Simulation summary

r2SCAN predicts that Ta solute atom in the [001]-tilt Σ5 (210) symmetric grain boundary of bcc W (1 solute atom per 0.90 nm²) (remark: not checked against measurements) has a free surface segregation energy E_seg (bulk W substitutional reference, as-cleaved solute site, exothermic negative) of -0.25 eV.
HSE06-D3(BJ)//r2SCAN+rVV10 predicts that the reaction YI* + F* + HI(g) → YI2* + HF(g) at a top Y atom (originally bonded to 3 O and 3 F) on F-covered bixbyite Y2O3(111) with 3.1 F atoms per nm² (1.94 nm² surface cell) (remark: not checked against measurements; a state may be metastable) has a ΔE_rxn for the ligand-uptake step of -0.07 eV.
r2SCAN+rVV10 gives a gain peak (mostly the symmetric C-H stretch of CH3 bonded to Si) in the infrared difference spectrum (after less before, reacting groups only, field normal to the surface, 20 cm-1 line width) of the step SiMe3* → SiMe2* + Me* (earlier: SiMe3(NMe2) dissociates at its bond to NMe2) on adsorbate-free Ru(0001) (cell area 1.0 nm²) (remark: not checked against measurements; the product may have lower forms) an integrated absorption intensity A gained per cell, as for one IR line of equal height of 7.8 km/mol.
r2SCAN with half a core hole gives an O atom (of a hydroxyl; neighbours Ga at 1.97 Å (which has 4 O), Ga at 1.97 Å (5 O); H at 0.983 Å; 0.98 Å from the defect) at interstitial H (charge +1; as a hydroxyl; nearest metals Ga at 2.4 Å, Ga at 2.4 Å, Ga at 2.7 Å, In at 3.1 Å and Ga at 3.1 Å) in non-crystalline In–Ga–Zn oxide with [In]:[Ga]:[Zn] = 1:4:1 (broadened by 1 eV, energy scale aligned to the experimental peak of ZnO) (remark: not checked against measurements; a learned potential made the glass) a cross section at the 1st of 2 maxima in the O K-edge NEXAFS spectrum of 1.61 Mb and an absolute height of the 2nd of 2 peaks in the oxygen K-edge absorption spectrum of 0.54 Mb.